Computed values

[DFT-LDA] chalcopyrite silver aluminium telluride, -1.5% strain applied along the [100] axis (remark: doubtful): average ε_∞ = 9.302, polarization-averaged long-wavelength refractive index = 3.050
[GGA-PBEsol] silver(I) sulfide (Cmcm, orthorhombic), +1.2% (100) biaxial strain (remark: doubtful): average ε_∞ = 10.07, polarization-averaged long-wavelength refractive index = 3.173; vs experimental value: unstrained Ag2S (P21/c): refractive index = 3.55 (at 589 nm)